First-principles data

Formula & Symmetry & Theory & Remark & Density of states within about 0.2 eV of the Fermi level [states/eV per atom] \\
\hline
CoIrAl2Cu2 intermetallic & C2/m, #12 & rMS-RPBEl & doubtful: the cells may differ in a second way, such as a distortion that only some of them made, so their differences needn't come from the stated change & 0.477 \\